Calculated properties

When Si at the Σ3 (111)[1-10] symmetric tilt grain boundary in bcc Mo (one solute atom per 0.69 nm²) is calculated with RPBE (remark: the same calculation in r2SCAN missed its lab check), the minimum segregation energy over all sites, relative to a substitutional site in bulk Mo (negative if bound) is -0.86 eV.